Simulation summary

compound & symmetry & system & method & remark & result \\
\hline
double perovskite Sr$_{2}$IrCuO$_{6}$ (100) & - & 8.0 Å film & DFT-PBEsol & not the ground state; doubtful & surface formation energy 1.08 J m-2 \\
Hf2Zr5C7 & R-3m & neutral Hf vacancy, 42-atom cell & mBEEF & - & N(E) within ~0.4 eV of E$_{F}$ 0.256 states/eV per atom \\
Zr$_{2}$AuB$_{2}$ & Cmmm & - & DFT-PBEsol & - & frequency of the lowest Γ-point optical mode (negative values denote imaginary frequencies) 100.5 1/cm \\
Pt$_{5}$NiAs & Pmmm & $\mathrm{Sb_{As}}$, 1 in 4 & DFT-r2SCAN & doubtful: it includes the strain energy of another functional's geometry & substitutional energy -0.24 eV \\